Calculated properties

WC gives PtSe (Fm-3m) a calculated band-gap energy of 0.0 eV.
HSE12 predicts that TlHfSe2Cl (P21/m) has a calculated band-gap energy of 2.0 eV.
HSE06 hybrid DFT gives a (101)-oriented surface of Pd3Cu2 (P4/mmm) (10.8 Å film) a calculated band-gap energy of 0.0 eV.
DFT (PBEsol) gives BaMg2Sb2 (P-3m1) a calculated band-gap energy of 0.8 eV.
DFT (PBEsol) predicts that Co5RhNi5 (P1) has a calculated band-gap energy of 0.0 eV.
HISS gives a (110)-oriented surface of NaCdSbS3 (C2/c) (8.5 Å film) a calculated band-gap energy of 1.4 eV.
DFT-LDA predicts that a (110)-oriented surface of Cu7Al3 (C2/m) (14.3 Å film) has a calculated band-gap energy of 0.0 eV.
HSE06 hybrid DFT predicts that a (10-10)-oriented surface of Zr3RhGa5 (P-62m) (11.4 Å film) has a calculated band-gap energy of 0.0 eV.
HSEsol+SOC predicts that CaY2Cu (P4/mmm) has a calculated band-gap energy of 0.0 eV.
HSE06 hybrid DFT predicts that a (110) film of MgZr2Pt (about 12 Å thick, with Cd for the outermost Mg) has a calculated band-gap energy of 0.0 eV.
PBEsol+SOC gives Co3Al (P-6m2) a calculated band-gap energy of 0.0 eV.
HSE06 hybrid DFT predicts that a (010)-oriented surface of LaRh6In5 (Cmmm) (6.8 Å film) has a calculated band-gap energy of 0.0 eV.
DFT (PBEsol) gives Li4Mg4BiAs3 (P-43m) a calculated band-gap energy of 0.6 eV.
HSE06 hybrid DFT predicts that Mg2SSe (Pmn21) has a calculated band-gap energy of 3.7 eV.
HSE06 hybrid DFT predicts that a (100)-oriented surface of HgZnSeTe (Pmn21) (8.5 Å film) has a calculated band-gap energy of 1.9 eV.
HSE12s gives a (110)-oriented surface of HfTa3WC5 (I4mm) (8.9 Å film) a calculated band-gap energy of 0.0 eV.